Within HSE06 on r2SCAN geometries, an O atom (bonded to 1 In, 1 Ga and 2 Zn; 3.47 Å from the defect) at interstitial H (charge -1; as a hydroxyl; nearest metals Zn at 2.5 Å, Zn at 2.6 Å, In at 2.6 Å, In at 2.8 Å and Ga at 2.9 Å) in amorphous-phase InGaZnO<sub>4</sub> (remark: such values missed their lab check; a learned potential made the glass; metals trap two of the electrons, and in HSE06 such forms are almost never as stable as charge +1; includes a lasting rearrangement of the glass) is found to have a ¹⁷O NMR quadrupolar coupling parameter C_Q of -2.69 MHz.